Computed values

Crystal  Space group  Theory  Volume [Å³ per atom]
NaLiY2S4  Cm  SevenNet-l3i5 (machine-learned potential)  21.7